Calculations on loss of one Br atom from adsorbed SiBrI to the surface, forming SiI* and Br*, on Si-terminated TiSi<sub>2</sub> (C54) (111) with rev-vdW-DF2 (remark: the saddle has no imaginary mode on a rigid slab) yield a Br-Si bond length in the transition state (breaking bond) of 2.55 angstrom, a net atomic Bader charges summed over the adsorbate in the transition state of -0.51 e and a ZPE(TS) − ZPE(reactant state) of -0.01 eV.